We ran BLYP on TiSiO4 in F-43m, #216 (4 GPa) (remark: doubtful) and found that its harmonic average of the effective mass of holes over crystal directions is 1.621 m_e.

We ran LDA on NaHNb2O6 in R3, #146 (remark: doubtful) and found that its harmonic average of the effective mass of holes over crystal directions is 8.001 m_e.

We ran r2SCAN+D3(BJ) on Ga2AlPAs2 in I-4m2 (-3.6% biaxial strain in the (100) plane, other dimensions held) and found that its harmonic average of the effective mass of holes over crystal directions is 0.239 m_e, its strain energy per atom is 39.04 meV per atom and its average in-plane stress (σxx + σyy)/2 (tensile > 0) is -8.505 GPa.

We ran mBJ on Cs2S (cesium sulfide) in Pnma, #62 (remark: doubtful) and found that its harmonic average of the effective mass of holes over crystal directions is 2.190 m_e.

We ran rVV10 on BN in P63/mmc, #194 (+1.2% equibiaxial strain in (0001)) (remark: doubtful) and found that its harmonic average of the effective mass of holes over crystal directions is 1.185 m_e.

We ran PBE on CdZnW2O8 (cadmium zinc tungsten oxide) in P2, #3 (uniaxially strained by +1.2% along [100]) (remark: doubtful) and found that its harmonic average of the effective mass of holes over crystal directions is 2.518 m_e.

When SnSi5C6 in P3m1 (+2.4% uniaxial strain along [0001]) is calculated with GFN1-xTB (tight binding), the harmonic average of the effective mass of holes over crystal directions is 1.161 m_e, the strain energy per atom is 8.064 meV per atom and the uniaxial stress σ (positive in tension) is 9.193 GPa.

When ScGa3O6 in P-3m1 is calculated with PBE, the harmonic average of the effective mass of holes over crystal directions is 0.701 m_e.

When Ba2HfPbO6 in P4/mmm (-2.4% uniaxial strain along [001]) is calculated with r2SCAN (remark: doubtful), the harmonic average of the effective mass of holes over crystal directions is 0.592 m_e.

We ran PW91 on Na3Li3CdBr8 (sodium lithium cadmium bromide) in C2/m, #12 ((100)-plane biaxial strain: +1.5%, cell clamped out of plane) (remark: doubtful) and found that its harmonic average of the effective mass of holes over crystal directions is 1.570 m_e.

We ran AM05 on ScAlO3 in R3c and found that its harmonic average of the effective mass of holes over crystal directions is 1.072 m_e.